First-principles data

monoclinic In-Bi compound InBi4 in C2/m | r2SCAN+rVV10 | nearest neighbours (Bi–Bi) 3.06 Å | nearest neighbours (In–Bi) 3.12 Å
monoclinic barium actinium protactinium arsenide (Ba2AcPaAs4) in P2/m | HSE | calculated least direct gap 0.66 eV | calculated band gap with spin-orbit coupling 0.46 eV | calculated least direct gap with spin-orbit coupling 0.52 eV